Computed values

Q: What does transition-state theory on RPBE//r2SCAN+rVV10 give for the reaction O-AlCl2* + H2O2 → O-AlCl(OOH)* + HCl (co-reactant's ligand exchange; following O-H* + AlCl3 → O-AlCl2* + HCl; the grafted Al is bonded to one O and one OH of the surface) on α-cristobalite SiO2(101) with a single-silanol density of 4.9 nm⁻² (1.63 nm² supercell) (remark: r2SCAN+rVV10 missed its lab check on barriers; a higher saddle may lie on the way)?
A: The log10 of the rate of crossing the barrier in s⁻¹ (from the gas at 1 Torr, per free site, 200 °C) is -8.3, the log10 of the rate of crossing the barrier in s⁻¹ (from the gas at 1 Torr, per free site, 300 °C) is -6.6, the log10 of the rate of crossing the barrier in s⁻¹ (from the gas at 1 Torr, per free site, 400 °C) is -5.4, the log10 of the rate constant of crossing the barrier in s⁻¹ (from the adsorbed state, 100 °C) is -4.7, the log10 of the rate constant of crossing the barrier in s⁻¹ (from the adsorbed state, 200 °C) is -1.1 and the log10 of the rate constant of crossing the barrier in s⁻¹ (from the adsorbed state, 300 °C) is 1.3.